Computed values

orthorhombic TlGdAgTe<sub>3</sub> (Cmcm) / r2SCAN+rVV10 / Tl 6s orbital occupancy per atom 1.9 / centroid of the occupied Tl 6s PDOS (E<sub>F</sub> = 0) -4.65 eV / Tl 6p orbital occupancy per atom 1.1 / Ag 4d orbital occupancy per atom 9.8 / centroid of the occupied Ag 4d PDOS (E<sub>F</sub> = 0) -4.25 eV / Gd 5d orbital occupancy per atom 2.0
tetragonal Rb<sub>3</sub>NaF<sub>4</sub> (I4/mmm) / r2SCAN / Rb 4p orbital occupancy per atom 6.0 / centre of gravity of the occupied Rb 4p states with respect to the top of the valence band -7.36 eV / F 2p orbital occupancy per atom 5.8 / centre of gravity of the occupied F 2p states with respect to the top of the valence band -0.47 eV
tetragonal Sr<sub>2</sub>Fe<sub>2</sub>OS<sub>2</sub>F<sub>2</sub> (I4/mmm) / r2SCAN / F 2p orbital occupancy per atom 5.8 / centre of gravity of the occupied F 2p states with respect to the top of the valence band -5.75 eV
monoclinic C<sub>14</sub>H<sub>8</sub>Cl<sub>2</sub>N<sub>4</sub>O<sub>2</sub> (C2/m) / r2SCAN+rVV10 / C 2p orbital occupancy per atom 2.6 / centre of gravity of the occupied C 2p states with respect to the top of the valence band -4.80 eV / H 1s orbital occupancy per atom 0.7 / centre of gravity of the occupied H 1s states with respect to the top of the valence band -5.55 eV / O 2p orbital occupancy per atom 4.3 / centre of gravity of the occupied O 2p states with respect to the top of the valence band -4.69 eV